DFT results

bixbyite indium(III) oxide, vacant In site, charge +2, spin 3/2, on the In site with 6 O at a mean 2.19 Å, about C2 symmetry, nucleus: In with 6 O at 2.15 to 2.24 Å, 4.79 Å from the atom with the most spin
functional: r²SCAN on HSE06 geometries
remark: a lower, rearranged state exists; the state is in doubt; the ground state is unsure; the isotropic part lacks core polarization
Fermi contact hyperfine parameter a of ¹¹⁵In: -9.20 MHz
axial component of the ¹¹⁵In hyperfine tensor, (A∥ − a_iso)/2: -0.17 MHz